According to PW6B95-D3(BJ)//ωB97X-D3(BJ), the MoH(CH$_2$CHCH$_2$)$_3$···BH$_2$CH$_2$CHCH$_2$ product complex formed by gas-phase ligand exchange between Mo(CH$_2$CHCH$_2$)$_4$ and BH$_3$ (total electron spin 0) (remark: not checked against measurements) has a H(298 K) − ΣH(free reactants, 298 K) of -117.5 kJ/mol.

At the PW6B95-D3(BJ)//ωB97X-D3(BJ) level, an intermediate of the gas-phase protolysis SiH(N(CH3)2)3 + HI → SiHI(N(CH3)2)2 + HN(CH3)2 (total spin 0, its only reacting bonds being the reactant-side Si-N and the product-side H-N) (remark: not checked against measurements) shows a H(298 K) − ΣH(free reactants, 298 K) of -60.2 kJ/mol.

At the r2SCAN-D4//ωB97X-D3(BJ) level, the reactant complex of the gas-phase abstraction Mo((CH3)3CN)2Cl2 + OH → Mo(CH3C(CH2)(CH3)N)((CH3)3CN)Cl2 + H2O (multiplicity: doublet) (remark: not checked against measurements) shows a H(298 K) − ΣH(free reactants, 298 K) of -146.0 kJ/mol.

According to ωB97M-V//ωB97X-D3(BJ), an intermediate of the gas-phase ligand exchange Ti(CH3)CpCl2 + Al(CH3)3 → Ti(CH3)2CpCl + Al(CH3)2Cl (on the singlet surface, new bonds made with the old ones still present) (remark: not checked against measurements) has a H(298 K) − ΣH(free reactants, 298 K) of -20.3 kJ/mol.